DFT results

Task: estimate the ωB97M-V/SMD//B3LYP-D4 result for the Si–O bond-breaking step in the wet etching of SiO2 (modeled by the Si(OSiH3)F2-OSiH3 cluster) by aqueous HF with acetic acid (explicit solvation by 3 extra waters, 1 molar etchant in preassociated form, associative channel) (remark: this method missed its lab check).
Answer: ΔE‡_elec(gas) contribution to ΔG‡ (25 °C) -6.1 kJ mol⁻¹, continuum solvation correction ΔΔG_solv to the free-energy barrier at 25 °C -32.5 kJ mol⁻¹, vibrational zero-point term in the activation Gibbs energy at T = 25 °C 12.8 kJ mol⁻¹, thermal enthalpy contribution to the Gibbs free energy of activation at 25 °C -1.8 kJ mol⁻¹ and −TΔ‡S (25 °C) 63.7 kJ mol⁻¹

Q: What does ωB97M-V/SMD//B3LYP-D4 give for the aqueous cleavage of the Zn-O bond of Zn(OH)(H2O)2-OZn(OH)(H2O)2 (a cluster model of an oxide of In, Ga, Zn or Sn, such as IGZO or ITO) by water (microsolvated by 3 additional waters, hydrolysis in pure water) (remark: this method missed its lab check; the metal has fewer neighbors than in many solids, so may react far more easily than its film; the metal may hold too few waters; ωB97M-V's barriers on metals are below measured ones; forms with a further bridge, which can be much lower, were left out)?
A: The ΔE‡_elec(gas) contribution to ΔG‡ (25 °C) is 35.3 kJ mol⁻¹, the continuum solvation correction ΔΔG_solv to the free-energy barrier at 25 °C is -1.9 kJ mol⁻¹, the vibrational zero-point term in the activation Gibbs energy at T = 25 °C is -0.9 kJ mol⁻¹, the thermal enthalpy contribution to the Gibbs free energy of activation at 25 °C is -0.2 kJ mol⁻¹ and the −TΔ‡S (25 °C) is 1.2 kJ mol⁻¹.

Q: What does ωB97M-V/SMD//B3LYP-D4 give for NH3-induced rupture of the Zn–O bond of Zn(OH)(H2O)2–OZn(OH)(H2O)2 in aqueous medium (cluster representing an oxide of In, Ga, Zn or Sn, like IGZO or ITO) (3 additional explicit H₂O, etchant at 1 mol L⁻¹, path starting with binding of the new group at the metal center) (remark: this method missed its lab check; the metal has fewer neighbors than in many solids, so may react far more easily than its film; the metal may hold too few waters; ωB97M-V's barriers on metals are below measured ones; forms with a further bridge, which can be much lower, were left out)?
A: The ΔE‡_elec(gas) contribution to ΔG‡ (25 °C) is 65.8 kJ mol⁻¹, the continuum solvation correction ΔΔG_solv to the free-energy barrier at 25 °C is -21.2 kJ mol⁻¹, the vibrational zero-point term in the activation Gibbs energy at T = 25 °C is -7.7 kJ mol⁻¹, the thermal enthalpy contribution to the Gibbs free energy of activation at 25 °C is 0.5 kJ mol⁻¹ and the −TΔ‡S (25 °C) is -1.2 kJ mol⁻¹.

Q: What does ωB97M-V/SMD//B3LYP-D4 give for the reaction of OH⁻ with Si(OSiH3)3-GeH3 in water, breaking the Si–Ge bond (cluster model of native-oxide-covered SiGe) (associative attack at 1 molar etchant, with 3 more water molecules included explicitly) (remark: this method missed its lab check; ωB97M-V's barriers for Ge and SiGe are far above those from measured etch rates)?
A: The ΔE‡_elec(gas) contribution to ΔG‡ (25 °C) is -107.9 kJ mol⁻¹, the continuum solvation correction ΔΔG_solv to the free-energy barrier at 25 °C is 72.8 kJ mol⁻¹, the vibrational zero-point term in the activation Gibbs energy at T = 25 °C is 14.4 kJ mol⁻¹, the thermal enthalpy contribution to the Gibbs free energy of activation at 25 °C is -5.1 kJ mol⁻¹ and the −TΔ‡S (25 °C) is 69.7 kJ mol⁻¹.

Q: What does ωB97M-V/SMD//B3LYP-D4 give for hydrolysis of the Si–N bond in the SiCN cluster model Si(CH3)2(NH2)-NHSiH3 by H2O in aqueous solution (in neat water with 3 additional explicit waters, direct route without adduct formation) (remark: this method missed its lab check; a lower path may exist; ωB97M-V's Si-N barriers are far below those from measured etch rates)?
A: The ΔE‡_elec(gas) contribution to ΔG‡ (25 °C) is 119.6 kJ mol⁻¹, the continuum solvation correction ΔΔG_solv to the free-energy barrier at 25 °C is -54.1 kJ mol⁻¹, the vibrational zero-point term in the activation Gibbs energy at T = 25 °C is 5.2 kJ mol⁻¹, the thermal enthalpy contribution to the Gibbs free energy of activation at 25 °C is -1.7 kJ mol⁻¹ and the −TΔ‡S (25 °C) is 48.2 kJ mol⁻¹.

Task: estimate the ωB97M-V/SMD//B3LYP-D4 result for the aqueous cleavage of the Si-N bond of Si(OPO(OH)2)(OH)2-NHSiH3 (a cluster model of nitride in phosphoric acid) by H3PO4 (associative attack at 1 molar etchant, with 3 more water molecules included explicitly) (remark: this method missed its lab check; ωB97M-V's Si-N barriers are far below those from measured etch rates).
Answer: ΔE‡_elec(gas) contribution to ΔG‡ (25 °C) 97.4 kJ mol⁻¹, continuum solvation correction ΔΔG_solv to the free-energy barrier at 25 °C -61.5 kJ mol⁻¹, vibrational zero-point term in the activation Gibbs energy at T = 25 °C -4.1 kJ mol⁻¹, thermal enthalpy contribution to the Gibbs free energy of activation at 25 °C -1.9 kJ mol⁻¹ and −TΔ‡S (25 °C) 3.0 kJ mol⁻¹

Q: What does ωB97M-V/SMD//B3LYP-D4 give for the HF-assisted hydrolysis of the Si–Si bond in the silicon cluster model SiH2(SiH3)-SiH3 in aqueous solution (with 3 extra water molecules treated explicitly, 1 mol L⁻¹ etchant, direct pathway involving no adduct) (remark: this method missed its lab check)?
A: The ΔE‡_elec(gas) contribution to ΔG‡ (25 °C) is 136.8 kJ mol⁻¹, the continuum solvation correction ΔΔG_solv to the free-energy barrier at 25 °C is -40.5 kJ mol⁻¹, the vibrational zero-point term in the activation Gibbs energy at T = 25 °C is -5.3 kJ mol⁻¹, the thermal enthalpy contribution to the Gibbs free energy of activation at 25 °C is 1.6 kJ mol⁻¹ and the −TΔ‡S (25 °C) is 47.2 kJ mol⁻¹.

Q: What does ωB97M-V/SMD//B3LYP-D4 give for the aqueous cleavage of the Si-O bond of Si(CH=CH2)(OH)2-OSiH3 (a cluster model of a low-k film or a silane's monolayer) by H3PO4 (3 further explicit waters, etchant at 1 mol/L, associative path) (remark: this method missed its lab check)?
A: The ΔE‡_elec(gas) contribution to ΔG‡ (25 °C) is -67.2 kJ mol⁻¹, the continuum solvation correction ΔΔG_solv to the free-energy barrier at 25 °C is 79.6 kJ mol⁻¹, the vibrational zero-point term in the activation Gibbs energy at T = 25 °C is 7.6 kJ mol⁻¹, the thermal enthalpy contribution to the Gibbs free energy of activation at 25 °C is -7.4 kJ mol⁻¹ and the −TΔ‡S (25 °C) is 72.4 kJ mol⁻¹.

Task: estimate the ωB97M-V/SMD//B3LYP-D4 result for the aqueous cleavage of the Ge-Ge bond of GeH2(GeH3)-GeH3 (a cluster model of germanium) by HF with acetic acid (3 additional explicit water molecules, 1 M preassociated etchant, direct pathway without adduct formation) (remark: this method missed its lab check; ωB97M-V's barriers for Ge and SiGe are far above those from measured etch rates).
Answer: ΔE‡_elec(gas) contribution to ΔG‡ (25 °C) 148.0 kJ mol⁻¹, continuum solvation correction ΔΔG_solv to the free-energy barrier at 25 °C -35.6 kJ mol⁻¹, vibrational zero-point term in the activation Gibbs energy at T = 25 °C -9.0 kJ mol⁻¹, thermal enthalpy contribution to the Gibbs free energy of activation at 25 °C 3.4 kJ mol⁻¹ and −TΔ‡S (25 °C) 49.2 kJ mol⁻¹

Task: estimate the ωB97M-V/SMD//B3LYP-D4 result for Si–O bond cleavage in Si(OH)3-OSiH3 (a cluster model of SiO2) by HF2⁻ in aqueous solution (associative attack at 1 molar etchant, with 2 more water molecules included explicitly) (remark: this method missed its lab check).
Answer: ΔE‡_elec(gas) contribution to ΔG‡ (25 °C) -81.5 kJ mol⁻¹, continuum solvation correction ΔΔG_solv to the free-energy barrier at 25 °C 51.5 kJ mol⁻¹, vibrational zero-point term in the activation Gibbs energy at T = 25 °C 15.6 kJ mol⁻¹, thermal enthalpy contribution to the Gibbs free energy of activation at 25 °C -2.7 kJ mol⁻¹ and −TΔ‡S (25 °C) 57.7 kJ mol⁻¹

Q: What does ωB97M-V/SMD//B3LYP-D4 give for the acid attack by aqueous H3O⁺ that hydrolyzes the Si-O bond of the Si oxynitride model cluster Si(NH2)3-OSiH3 (associative attack at 1 molar etchant, with 3 more water molecules included explicitly) (remark: this method missed its lab check; probably overstates the barrier, as another protonated group would leave first)?
A: The ΔE‡_elec(gas) contribution to ΔG‡ (25 °C) is 96.5 kJ mol⁻¹, the continuum solvation correction ΔΔG_solv to the free-energy barrier at 25 °C is 7.1 kJ mol⁻¹, the vibrational zero-point term in the activation Gibbs energy at T = 25 °C is -5.6 kJ mol⁻¹, the thermal enthalpy contribution to the Gibbs free energy of activation at 25 °C is -3.3 kJ mol⁻¹ and the −TΔ‡S (25 °C) is 8.9 kJ mol⁻¹.

Task: estimate the ωB97M-V/SMD//B3LYP-D4 result for Si–N bond cleavage in the silicon nitride cluster model Si(NHSiH3)3-NH2 by HF with HCl in aqueous solution (explicit solvation by 3 extra waters, 1 molar etchant in preassociated form, associative channel) (remark: this method missed its lab check; ωB97M-V's Si-N barriers are far below those from measured etch rates).
Answer: ΔE‡_elec(gas) contribution to ΔG‡ (25 °C) 26.4 kJ mol⁻¹, continuum solvation correction ΔΔG_solv to the free-energy barrier at 25 °C 23.8 kJ mol⁻¹, vibrational zero-point term in the activation Gibbs energy at T = 25 °C -9.8 kJ mol⁻¹, thermal enthalpy contribution to the Gibbs free energy of activation at 25 °C 2.6 kJ mol⁻¹ and −TΔ‡S (25 °C) -6.6 kJ mol⁻¹